| compound | space group | functional | net magnetic moment μ [Bohr magnetons per atom] |
|---|---|---|---|
| tetragonal Rh3Al4 | P4/mmm | PBE | 0.0 |
| HfNiSi3 | Cmmm | r2SCAN | 0.0 |